DFT results

[r2SCAN+rVV10] HfO2:(La,Ta) in the polar Pca2₁ phase, on 6.25% and 6.25% of cation sites respectively, stress-free, one quasi-random Hf28La2Ta2O64 cell: mean Born dynamical charge of La = 4.33 e, mean Born dynamical charge of Hf = 5.22 e, mean Born dynamical charge of Ta = 6.19 e, mean Born dynamical charge of O = -2.61 e
[r2SCAN+rVV10] monoclinic ZrO2 of space group P21/c doped with La (6.25% of cation sites) and Ti (3.12% of cation sites), compensated by vacancies on 1.56% of O sites, stress-free, one quasi-random Zr29La2TiO63 cell: mean Born dynamical charge of La = 4.33 e, mean Born dynamical charge of Zr = 5.29 e, mean Born dynamical charge of Ti = 4.77 e, mean Born dynamical charge of O = -2.65 e
[r2SCAN+rVV10] tetragonal (P42/nmc) Hf0.5Zr0.5O2 with La on 6.25% of the cation sites and compensating vacancies on 1.56% of the O sites, clamped to the polar phase's (111) plane at +3% biaxial strain, in its own lowest orientation, one quasi-random Hf15Zr15La2O63 cell (remark: the tetragonal cell is distorted, and is tetragonal only on average): mean Born dynamical charge of La = 4.26 e, mean Born dynamical charge of Hf = 5.18 e, mean Born dynamical charge of Zr = 5.33 e, mean Born dynamical charge of O = -2.64 e
[r2SCAN+rVV10] monoclinic P21/c Hf0.5Zr0.5O2 with 12.5% cation-site La doping and 3.12% of O sites vacant for charge compensation, clamped to the polar phase's (001) plane at -2% biaxial strain, in its own lowest orientation, one quasi-random Hf14Zr14La4O62 cell: mean Born dynamical charge of La = 4.31 e, mean Born dynamical charge of Hf = 5.15 e, mean Born dynamical charge of Zr = 5.21 e, mean Born dynamical charge of O = -2.62 e
[r2SCAN+rVV10] monoclinic P21/c HfO2 with 6.25% cation-site La doping and 1.56% of O sites vacant for charge compensation, clamped to the polar phase's (001) plane at -1% biaxial strain, in its own lowest orientation, one quasi-random Hf30La2O63 cell: mean Born dynamical charge of La = 4.32 e, mean Born dynamical charge of Hf = 5.12 e, mean Born dynamical charge of O = -2.58 e
[r2SCAN+rVV10] polar orthorhombic ZrO2 whose cation sites are 3.12% La and 3.12% Ga, with 1.56% of the O sites vacant to compensate, stress-free, one quasi-random Zr30LaGaO63 cell: mean Born dynamical charge of La = 4.26 e, mean Born dynamical charge of Zr = 5.35 e, mean Born dynamical charge of Ga = 3.52 e, mean Born dynamical charge of O = -2.67 e
[r2SCAN+rVV10] polar orthorhombic (Pca21) Hf0.5Zr0.5O2 with La on 6.25% of the cation sites, compensating vacancies on 1.56% of the O sites and uncompensated vacancies on 3.12% of the O sites, stress-free, one quasi-random Hf15Zr15La2O61 cell: mean Born dynamical charge of La = 3.98 e, mean Born dynamical charge of Hf = 5.32 e, mean Born dynamical charge of Zr = 5.07 e, mean Born dynamical charge of O = -2.69 e
[r2SCAN+rVV10] monoclinic (P21/c) HfO2 with La on 6.25% of the cation sites and compensating vacancies on 1.56% of the O sites, stress-free, one quasi-random Hf30La2O63 cell: mean Born dynamical charge of La = 4.30 e, mean Born dynamical charge of Hf = 5.12 e, mean Born dynamical charge of O = -2.57 e
[r2SCAN+rVV10] monoclinic Hf0.5Zr0.5O2 of space group P21/c doped with La (3.12% of cation sites) and Ga (3.12% of cation sites), compensated by vacancies on 1.56% of O sites, stress-free, one quasi-random Hf15Zr15LaGaO63 cell: mean Born dynamical charge of La = 4.32 e, mean Born dynamical charge of Hf = 5.16 e, mean Born dynamical charge of Zr = 5.22 e, mean Born dynamical charge of Ga = 3.68 e, mean Born dynamical charge of O = -2.60 e
[r2SCAN+rVV10] polar orthorhombic ZrO2 whose cation sites are 6.25% La and 6.25% Ga, with 3.12% of the O sites vacant to compensate, stress-free, one quasi-random Zr28La2Ga2O62 cell (remark: the polar phase is strongly distorted): mean Born dynamical charge of La = 4.24 e, mean Born dynamical charge of Zr = 5.31 e, mean Born dynamical charge of Ga = 3.47 e, mean Born dynamical charge of O = -2.65 e
[r2SCAN+rVV10] tetragonal (P42/nmc) Hf0.5Zr0.5O2 with La on 3.12% of the cation sites, Y on 3.12% of the cation sites and compensating vacancies on 1.56% of the O sites, stress-free, one quasi-random Hf15Zr15LaYO63 cell (remark: the tetragonal cell is distorted, and is tetragonal only on average; the cell is held, and may deform if free): mean Born dynamical charge of La = 4.22 e, mean Born dynamical charge of Hf = 5.26 e, mean Born dynamical charge of Zr = 5.37 e, mean Born dynamical charge of Y = 4.02 e, mean Born dynamical charge of O = -2.66 e
[r2SCAN+rVV10] monoclinic P21/c Hf0.5Zr0.5O2 with 18.8% cation-site La doping and 4.69% of O sites vacant for charge compensation, stress-free, one quasi-random Hf13Zr13La6O61 cell: mean Born dynamical charge of La = 4.24 e, mean Born dynamical charge of Hf = 5.11 e, mean Born dynamical charge of Zr = 5.14 e, mean Born dynamical charge of O = -2.60 e